Computed values

Calculations on the reaction NH3* + F* → NH2* + HF* on Hf/N-terminated HfN(100) with RPBE//rev-vdW-DF2 (remark: freeing the products takes more than this barrier; the path's real top is probably higher; only an estimate, as no saddle converged; a reactant or product has no intact minimum) yield an activation energy relative to the separately adsorbed reactants of 1.73 eV.

With HSE06 on r²SCAN+rVV10 geometries, we obtain for wurtzite Zn0.67Mg0.33O with S on 8.33% of the anion sites (stress-free, one quasi-random Zn32Mg16O44S4 cell, uniform polarization reversal through the layered hexagonal structure) a computed E$_{g}$ (at the transition state) of 3.01 eV.

With HSE06 on r²SCAN geometries, we obtain for an O atom (bonded to 3 Ga at 1.87 to 1.92 Å) (the higher in coupling of 2 such) in gallium zinc oxide (amorphous, 2 Ga per 1 Zn) (pristine, quenched model 7) (remark: such values missed their lab check; a learned potential made the glass) a ¹⁷O C_Q of 6.15 MHz.

With PBEsol ΔSCF on r²SCAN+rVV10 geometries, we obtain for a surface Hf atom (bonded to 7 O, and to F of the adsorbate; 3.8 Å below the adsorbate-free surface's top heavy atom) beside intact adsorbed F2 on amorphous HfO$_{2}$ surface at a coverage of 6.7 F atoms per nm² (θ = 0.84 nm⁻²) (remark: its lab check passed, but had no case like this; one small patch, and a learned potential made the glass; the surface is metastable, as it has a lower form; partly dissociated, with a bond stretched by over 18%; at best metastable, as a reacted form is lower; less sure for a transition metal in a compound) a Hf 4f7/2 core-level shift with respect to the substrate line of 0.53 eV.

Calculations on Be incorporated on the Si sublattice neighboring a F interstitial (Be$_{\mathrm{Si}}$–F$_{\mathrm{i}}$) in 4H-silicon carbide (4H polytype, charge 0, spin 1/2, on the hexagonal site of Si, about Cs symmetry, nucleus: Si with 4 C at 1.85 to 1.91 Å, 1.85 Å from the atom with the most spin, mean of 2 alike) with r²SCAN on HSE06 geometries (remark: the isotropic part lacks core polarization) yield a ²⁹Si Fermi contact term of 29.9 MHz and a ²⁹Si dipolar hyperfine coupling T (A∥ = a$_{iso}$ + 2T) of 0.48 MHz.

With r²SCAN on r²SCAN+rVV10 geometries, we obtain for an F atom (bonded to Al of the surface) of the adsorbed product of the step WF6 → WF5* + F* on adsorbate-free Al (111) facet (θ = 0.91 nm⁻²) (remark: the product may have lower forms) a Bader effective charge of fluorine in the ground state of -0.87 e, a final-state partial charge on F from Bader analysis, including the charge of the core hole of -0.07 e and a number of electrons gained by the adsorbate on core-hole formation from Bader analysis, which overestimates the charge transfer of 0.36.

With HSE06 ΔSCF, we obtain for an O atom (bonded to 2 Si at 1.60 to 1.64 Å with an angle of 156°; 2.4 Å from the defect's centre; 1.5 Å into the amorphous SiO2 from the interface at the N face (000-1) of GaN) at interstitial H (charge +1; 0.1 Å into the amorphous SiO2 from the interface at the N face (000-1) of GaN) in a stack of GaN with SiO$_{2}$ films on its polar faces (remark: atoms' shifts narrowly missed their lab check; one small model of the interface) an O 1s core-level shift with respect to the mean binding energy in the interior of a-SiO$_{2}$ without the defect of 1.06 eV.

With HSE06 on r²SCAN geometries, we obtain for an In atom (bonded to 6 O at 2.10 to 2.35 Å) in amorphous In$_{2}$O$_{3}$ (a-In$_{2}$O$_{3}$) (pristine, quenched model 7) (remark: such values missed their lab check, which had only other elements; a learned potential made the glass) a ¹¹⁵In C_Q of -245 MHz.

With PBEsol ΔSCF on HSE06 geometries, we obtain for an O atom (bonded to 1 Ga at 1.88 Å, 1 In at 2.13 Å and 1 Hf at 2.15 Å; bonded to the added Hf; 3.3 Å into the amorphous InGaZn4O7 from the interface) at Hf on Zn's site with added H (charge +3; 3.5 Å into the amorphous InGaZn4O7 from the interface) in a stack of non-crystalline HfO$_{2}$ layer over a non-crystalline InGaZn$_{4}$O$_{7}$ underlayer (remark: atoms' shifts narrowly missed their lab check; one small model of the interface; includes a wider rearrangement of the stack) an O 1s core-level shift with respect to the mean binding energy in the interior of a-InGaZn$_{4}$O$_{7}$ without the defect of 0.36 eV, a ΔE$_{init}$(O 1s) relative to the mean binding energy inside defect-free a-InGaZn$_{4}$O$_{7}$ of 0.21 eV and a total minus initial-state O 1s BE shift, both measured from the mean line inside the amorphous InGaZn$_{4}$O$_{7}$ with the defect absent of 0.15 eV.

With GGA-PBEsol, we obtain for the band of the C-C stretch of CH bonded to two C and Ru (the lower in wavenumber of 2 such; one mode per cell) at the reacting site after the step RuCp2 → Ru(C5H5)* + C5H5* on Ir(111), with a quarter layer of O in fcc hollows (2×2) (1.0 nm² cell) (remark: the product may have lower forms) a mean bond length ⟨r⟩ of the stretching bonds of 1.432 Å.

Calculations on a Ti atom (bonded to 5 N at 2.07 to 2.12 Å and 1 O at 2.08 Å; bonded to the added O; 2.2 Å into the electrode from the electrode's outer plane against the amorphous HfO2) at O on N's site (in the electrode's outer plane against the amorphous HfO2) in a stack of a-HfO$_{2}$ and a-SiO$_{2}$ between two TiN(001) electrodes (+1.7 O/nm²) with r²SCAN (remark: one small model of the interface; the stack has a lower, rebuilt form) yield a Bader atomic charge Q$_{B}$(Ti) in the electronic ground state of 1.85 e.

With r²SCAN, we obtain for Ga on Al's site next to interstitial H in α-Al2O3 (space group R-3c) (net spin 1 μB at charge -2 and 0 μB at charge -3, in a metastable form at charge -3) (remark: the pair isn't bound at some charges; one charge would lose its carrier to a band; such values missed their lab check) a reorganization energy in charge state -2, from the optimized geometry of charge state -3 of 1.45 eV, a HR factor, q = -2, starting at the q = -3 geometry of 22, a ħΩ (charge -2, -2/-3 configuration coordinate) of 58 meV, a ħΩ (charge -3, -2/-3 configuration coordinate) of 55 meV and a FWHM at 0 K of the luminescence from hole capture by a centre of charge -3 of 0.76 eV.

With r²SCAN, we obtain for F incorporated on the S sublattice neighboring N incorporated on the S sublattice (F$_{\mathrm{S}}$–N$_{\mathrm{S}}$) in molybdenite (molybdenum disulfide) (space group No. 194) (2H phase, experimental lattice constants, charge state 0, C_3v symmetry) a mean N–Mo distance (defect N to 3 Mo neighbours) of 1.974 Å, a mean F–Mo distance (defect F to 3 Mo neighbours) of 2.267 Å and a net spin magnetic moment of 0 μ_B.

Calculations on P incorporated on the Si sublattice (P$_{\mathrm{Si}}$) in zircon-type ZrSiO$_{4}$ (charge state +1, D$_{2d}$ symmetry) with RPBE at r²SCAN's lattice yield a mean P–O distance (defect P to 4 O neighbours) of 1.551 Å.

With r²SCAN, we obtain for platinum cobalt oxide (space group No. 166) (delafossite structure, uniaxial tension along [10$\bar{1}$0], all other stress components relaxed) a strain energy at 1% tensile strain of 0.9 meV per atom, a strain energy at 2.5% tensile strain of 5.7 meV per atom, a strain energy at 5% tensile strain of 22.3 meV per atom, a strain energy at 7.5% tensile strain of 49.0 meV per atom, a strain energy at 10% tensile strain of 84.9 meV per atom and a strain energy at 12.5% tensile strain of 128.6 meV per atom.

With r²SCAN, we obtain for vacancy-mediated Zn diffusion in titanium disilicide (space group No. 63) (on the Si site, paired with a V_Si, axes a < c < b) a Q$_{B}$(Zn, TS) from Bader charge analysis of -0.11 e, a magnetic moment of Zn at the transition state of 0 μ_B, a relaxation volume ΔV$_{rel}$ at the transition state of -3.5 Å^3, a nearest zinc-silicon distance at the transition state of 2.47 Å and a nearest zinc-titanium distance at the transition state of 2.71 Å.

With HSE06 + one-dimensional multiphonon theory, we obtain for Se incorporated on the O sublattice (Se$_{\mathrm{O}}$) in monoclinic zirconia (4-fold Zr-coordinated O site, mean distance 2.21 Å, total magnetic moment 0 μB for q = +4 and 1 μB for q = +3, metastable configuration for q = +3) (remark: it has rearranged away from the named sites; one charge is never the lowest (negative U); the carrier changes its orbital on the way; from an extrapolated curve; near or past the s-wave limit, so it only shows fast capture; such values missed their lab check badly, and real capture can be far faster) an electron capture cross-section σ$_{n}$ at room temperature via direct multiphonon emission, defect charge q = +4 before capture of 5.6e-14 cm², an electron capture cross-section σ$_{n}$ at 150 K via direct multiphonon emission, defect charge q = +4 before capture of 8.3e-14 cm², an electron capture cross-section σ$_{n}$ at 450 K via direct multiphonon emission, defect charge q = +4 before capture of 4.9e-14 cm², a direct multiphonon rate coefficient for electron capture at room temperature into the defect with initial charge q = +4 of 3.8e-07 cm³/s and a thermal activation energy of σ$_{n}$ near 300 K, electron capture at q = +4 of -0.01 eV.

Calculations on Mg incorporated on the Ti sublattice neighboring an O vacancy defect (Mg$_{\mathrm{Ti}}$–Vac$_{\mathrm{O}}$) in rutile (titanium dioxide) (charge -1, spin 1/2, about C1 symmetry, nucleus: Ti with 6 O at 1.88 to 2.02 Å, 2.93 Å from the atom with the most spin) with r²SCAN on HSE06 geometries (remark: hardly checked against measurements for such a metal; the orbital term is left out, and may be large; in a test radical the isotropic part was over 25% off the all-electron value) yield an axial component of the ⁴⁷Ti hyperfine tensor, (A∥ − a$_{iso}$)/2 of -1.28 MHz.

With rev-vdW-DF2//r²SCAN+rVV10, we obtain for the reaction Ba(PMe3)* + 2 F* → Ba vacancy + BaF2(PMe3)(g) at a top Ba atom (originally bonded to 7 F) on BaF$_{2}$ (111) (cell area 1.48 nm²) (remark: not checked against measurements) an energy change on desorption of the etch product of 5.38 eV.

Calculations on oxygen vacancy (V_O) in the vicinity of the HfO$_{2}$/Ge(001) interface (1.2 Å into the amorphous HfO2 from interface 1, the upper (001) face of Ge against HfO2, total charge +1, reaction: H in the O vacancy → the vacancy + H on a nearby anion) with HSE (remark: one path at one site in one model; not checked against measurements) yield an E$_{a}$ (forward) of 0.32 eV.

With r²SCAN, we obtain for Ni incorporated on the Y sublattice (Ni$_{\mathrm{Y}}$) in C-type yttrium oxide (6-fold O-coordinated Y site, mean distance 2.28 Å, total magnetic moment 1 μB for q = 0 and 2 μB for q = -1) (remark: the carrier changes its orbital on the way; the host also self-traps holes; from an extrapolated curve; such barriers missed their lab check, and real ones can be far lower) a classical barrier for hole capture at charge state -1 (configuration-coordinate diagram) of 0.00 eV.

With r²SCAN+rVV10//rev-vdW-DF2, we obtain for the reaction Hf(MeCp)(CH3)* → Hf(CH3)* + (MeCp)* on Si-terminated HfSi(210) (axes b < c < a) (remark: the same calculation in rev-vdW-DF2 missed its lab check) an activation energy from the adsorbed reactant of 2.47 eV.

With r²SCAN+rVV10, we obtain for the etch step (*N)2(*NH)Si(OH) + H2O(g) → (*N)(*NH)Si(OH)2 + *NH (H2O breaking the Si-N back bond (to *N), with a neighbouring group of the surface as the proton's relay) on Si$_{3}$N$_{4}$ (amorphous, surface NH$_{2}$: 4.3 nm⁻², surface NH: 4.3 nm⁻²) (Si center, neighbors before reaction O (1.64 Å), N (1.71 Å), N (1.79 Å) and N (1.86 Å), scission of the 1.86 Å bond, 1.16 nm² cell) (remark: this method missed its lab check on barriers; a higher saddle may lie on the way; a lower path may exist; its edge-sharing tetrahedra may be unusually reactive; one patch of a glass that a learned potential made; one site of one small amorphous model; the surface is metastable, as it has a lower form) an E$_{a}$ (from the adsorbed state) of 1.63 eV, a ΔE$_{TS}$ vs. isolated reactants of 0.92 eV and an E$_{a}$,rev of 2.86 eV.

With ωB97X-D3(BJ), we obtain for the gas-phase ligand exchange Al(CH3CH(CH3)O)(CH3)2 + Ga(CH3)3 → Al(CH3)3 + Ga(CH3CH(CH3)O)(CH3)2 a first reactant's reacting Al–O bond length of 1.70 Å, a BO_Mayer(Al–O) of the reacting bond in reactant 1 of 1.14, a Hirshfeld charge of Al in the first reactant of 0.61 e, a second reactant's reacting Ga–C bond length of 1.97 Å, a Mayer bond order of the reacting Ga-C bond in the second reactant of 1.03 and a Ga Hirshfeld charge (reactant 2) of 0.52 e.